HISS gives a (100) slab of Rb2AuCuTe2 (about 8 Å thick (on the ordered crystal's own axes), with K for the outermost Rb) an absorptance of the freestanding film at 193 nm of 12.37 %.